reaction Ni(acac)2* → Ni(CH3C(O)CHC(CH2)O)(acac)* + H* on Ni/Si-terminated NiSi(010) (axes b < a < c), acac: acetylacetonate
functional: r2SCAN+rVV10//rev-vdW-DF2
remark: this method puts whole depositions too far uphill
ΔE_rxn (species adsorbed separately): -0.70 eV

GaP (F-43m) with Te on 1.56% of the P sites (3.9×10²⁰ cm⁻³), periodic array of neutral dopants, at the undoped r2SCAN lattice, no spin-orbit coupling
functional: r²SCAN
remark: the same calculation in HSE06 missed its lab check; the sampled k-points may miss some valleys
EF − EV: 1.967 eV
m*e,opt: 0.395 m_e
bare free-carrier plasmon energy: 1.16 eV